formula & system & functional & remark & result \\
\hline
V_P near the Al2O3/InP(001) interface with In termination & 2.0 Å into the InP from interface 1, the upper cation-terminated (001) face of InP against Al2O3, at a site bonded to 4 In, Fermi level at the VBM of InP, against black P & HISS & one site in one model; includes a wider rearrangement of the stack; not converged with the cell's size; not checked against measurements & formation energy for a defect charge of -1 3.69 eV \\
O adatom on Rh(111) already carrying 3.0 CHC species/nm² & 1.01 nm² cell & r2SCAN+rVV10//rev-vdW-DF2 & the same calculation in rev-vdW-DF2 missed its lab check on clean surfaces; the slab's lower magnetic state isn't used & formation energy with H2O(g) and H2(g) as reference states 0.35 eV; E_ads − E_ads(clean surface), positive if weaker 0.18 eV \\